Simulation summary

the study of a defect (r2SCAN, against HSE06's band edges) run on orthorhombic BaLaGa3O7 (Cmm2), Cl_i finished: defect formation energy at mid-gap under the most favorable growth conditions = 1.69 eV, chlorine interstitial defect formation energy relative to the pure element, with the Fermi level at midgap = 0.08 eV
the study of a defect (r2SCAN, against HSE06's band edges) run on beta-bismuth tetratitanate, Ca_Ti finished: defect formation energy at mid-gap under the most favorable growth conditions = 2.21 eV